amorphous HfO2 with 6.7 OH per nm², reaction O-H* + Hf(NMe2)4 → O-Hf(NMe2)3* + HNMe2 (Hf(NMe2)4 = tetrakis(dimethylamido)hafnium) at a full inhibitor layer of benzoic acid (bound by PhCOOH + OH* → C7H5O2* + H2O; 5.0 per nm²), less one molecule per cell,, 1.19 nm² cell by r²SCAN+rVV10 (remark: a surface atom is drawn up, over an unknown barrier; an unconfirmed saddle; one patch of a glass that a learned potential made; the inhibitors move aside, over an unknown barrier) => Bader partial charge on the reacting O atom in the transition-state structure -1.31 e, Bader partial charge on the reacting H atom in the transition-state structure 0.57 e, Bader partial charge on the reacting Hf atom in the transition-state structure 2.47 e, Bader partial charge on the reacting N atom in the transition-state structure -1.26 e
amorphous SiO2 with 4.1 OH/nm², reaction O-H* + Ru(tmm)(CO)3 → O-Ru(CO)3(tmm·H)* (Ru(tmm)(CO)3 = tricarbonyl(trimethylenemethane)ruthenium) at a full inhibitor layer of (dimethylamino)dimethyl(octyl)silane (bound by SiMe2(nOct)(NMe2) + H* → SiC10H23* + C2H7N; 2.8 per nm²), less one molecule per cell,, 1.45 nm² of surface per supercell by r²SCAN+rVV10 (remark: one patch of a glass that a learned potential made; the reference layer relaxed to a lower form; the slab has a lower form) => Bader partial charge on the reacting O atom in the transition-state structure -1.53 e, Bader partial charge on the reacting H atom in the transition-state structure 0.18 e, Bader partial charge on the reacting Ru atom in the transition-state structure 0.98 e, Bader partial charge on the reacting C atom in the transition-state structure -0.12 e